| compound | system | method | shortest bond length O-Mg [Å] | longest bond length O-Mg [Å] | bond length O-Hf (to the adsorbate) [Å] |
|---|---|---|---|---|---|
| bare MgO(100) | surface O atom (bonded to 4 Mg, and to Hf of the adsorbate; 0.4 Å above the adsorbate-free surface's top heavy atom) beside intact adsorbed Hf(NMe2)4, coverage 0.71 per nm² | r2SCAN+rVV10 | 2.16 | 2.24 | 2.23 |